Simulation summary

formula	case	functional	remark	result
CHNH dissociation into CH and NH on the Si-terminated (011) surface of IrSi (lattice axes b < a < c)	-	RPBE//rev-vdW-DF2	not checked against measurements	ΔrE for separately adsorbed species 1.61 eV
reaction H2* + Cl* → HCl* + H* on Mo(110)	-	RPBE//rev-vdW-DF2	not checked against measurements	ΔrE for separately adsorbed species 1.31 eV
reaction H2* → 2 H* on Si-terminated C54-TiSi2(111)	-	optB88-vdW//rev-vdW-DF2	not checked against measurements	ΔrE for separately adsorbed species -0.43 eV
otherwise H-covered Ge(001) with a (2×1) reconstruction	reaction Ge2H6(g) → GeH3* + GeH3* (dissociative adsorption) at the two atoms of one dimer (bare Ge and bare Ge), 2.56 nm² cell	r2SCAN+rVV10	not checked against measurements; other bonds change too; the product isn't quite the equation's	energy of reaction, from isolated reactants to product -0.61 eV
amorphous WO3 with 4.1 OH per nm² (a model of tungsten's native oxide)	reaction HfI4 → HfI3* + I*, 1.46 nm² cell	HSE06-D3(BJ)//r2SCAN+rVV10	not checked against measurements; one patch of a glass that a learned potential made	reaction energy with the products still adsorbed, referenced to the separated reactants -1.46 eV
otherwise H-covered Si(001)-2×1 with rebonded SB steps	reaction SiCl2(g) → SiCl2* (addition to dangling bonds; the Si atom bridges the two sites) at the two atoms of the upper terrace's last dimer (bare Si and bare Si), 4.73 nm² cell	HSE06-D3(BJ)//r2SCAN+rVV10 with a ωB97M-V cluster correction	not checked against measurements	energy of reaction, from isolated reactants to product -2.54 eV
Hf(NH)(ads) → Hf(ads) + NH(ads) on HfN(100) with mixed Hf/N termination	-	optB88-vdW//rev-vdW-DF2	this method puts whole depositions too far uphill; the program warned about an electronic state	ΔrE for separately adsorbed species 2.03 eV
clean (0001) surface of ruthenium	reaction HfCp(NMe2)3 → C11H22HfN3* + H* (by C-H scission; HfCp(NMe2)3 = (cyclopentadienyl)tris(dimethylamido)hafnium) at a full inhibitor layer of methanesulfonic acid (bound by MeSO3H → CH3SO3* + ½ H2; 5.7 per nm²), 1.57 nm² cell	optB88-vdW//r2SCAN+rVV10	not checked against measurements; a product has no bond to the surface, and might desorb; includes a rearrangement of the surface; the inhibitors move aside, over an unknown barrier	reaction energy with the products still adsorbed, referenced to the separated reactants -1.10 eV
amorphous HfO2 film surface with an areal OH density of 6.7/nm²	reaction [C2H5O]* + HfI4 → I* + [C2H5O]HfI3 at a full inhibitor layer of ethanol (bound by EtOH + OH* → C2H5O* + H2O; 5.9 per nm²), 1.19 nm² cell	r2SCAN+rVV10	not checked against measurements; one patch of a glass that a learned potential made; other bonds change too	ΔE, separated reactants → separated products 0.11 eV
C–O cleavage step CO(ad) → C(ad) + O(ad) on Ir(211) initially covered with 3.7 × 10¹⁴ O atoms per cm²	1.09 nm² cell	rev-vdW-DF2	not checked against measurements	ΔrE for separately adsorbed species 1.91 eV
the reaction Al(N(CH3)2)(dmap)* → Al(N(CH3)2)* + dmap* on Al/Ni-terminated NiAl(110)	dmap: 1-dimethylamino-2-propoxide	rev-vdW-DF2	this method puts whole depositions too far uphill	ΔrE for separately adsorbed species 1.14 eV
the reaction RhH(PF3)4* → RhH(PF3)3* + PF3* on Rh(111) precovered with 5.1 P per nm²	1.57 nm² cell	RPBE//rev-vdW-DF2	this method puts whole depositions too far uphill; the surface itself rearranges	ΔrE for separately adsorbed species -0.20 eV
CH3NC(CH2)NCH2 dissociation into CH3NCCH2 and CH2N on the Si-terminated (011) surface of MnP-type RhSi (lattice axes b < a < c)	-	rev-vdW-DF2	not checked against measurements	ΔrE for separately adsorbed species 0.10 eV
a-Si3N4 with 4.3 NH2/nm² and 4.3 NH/nm²	reaction [C4H11N]* + HfCl4 → [C4H11N]·HfCl4* at a full inhibitor layer of butylamine (bound by BuNH2 → C4H11N*; 1.7 per nm²), 1.16 nm² cell	optB88-vdW//r2SCAN+rVV10	not checked against measurements; its edge-sharing tetrahedra may be unusually reactive; one patch of a glass that a learned potential made; the reference layer relaxed to a lower form; the separated products may be too high; the slab has a lower form	ΔE, separated reactants → separated products 0.81 eV
surface dissociation step AlFI* + * → AlF* + I* on Al/Rh-terminated RhAl(110)	-	r2SCAN+rVV10//rev-vdW-DF2	this method puts whole depositions too far uphill; a pose with a barely broken bond is lower	ΔrE for separately adsorbed species -0.69 eV
clean (0001) surface of cobalt	reaction MoOF4 → MoOF3* + F*, 0.84 nm² cell	rev-vdW-DF2//r2SCAN+rVV10	not checked against measurements	adsorbed-product state energy with respect to the isolated reactants (with annealing of the surface) -1.52 eV